When CoAu5 (Cmmm) is calculated with BLYP (remark: not the ground state), the net magnetic moment μ is 0.30 Bohr magnetons per atom.

When CsErS2 (R-3m) is calculated with PBEsol+SOC, the net magnetic moment μ is 0.72 Bohr magnetons per atom.

When Pd4Ni (C2/m) is calculated with HSE06 (remark: doubtful), the net magnetic moment μ is 0.51 Bohr magnetons per atom.

When Ca4CoCuAg2N2 (I4/mmm) (on the lattice of Sr4CoCuAg2N2) is calculated with LDA, the net magnetic moment μ is 0.07 Bohr magnetons per atom.

We ran MS-PBEl on FrRuCl6 (R-3) (remark: not the ground state) and found that its net magnetic moment μ is 0.38 Bohr magnetons per atom.

We ran r2SCAN-L on CaMg2VO4 (Cmmm) (remark: not the ground state) and found that its net magnetic moment μ is 0.38 Bohr magnetons per atom.

When NbNi2 (P6/mmm) (on the lattice of MoNi2) is calculated with r2SCAN, the net magnetic moment μ is 0.00 Bohr magnetons per atom.

When BaCu3O4 (Cmmm) is calculated with PBEsol+SOC, the net magnetic moment μ is 0.06 Bohr magnetons per atom.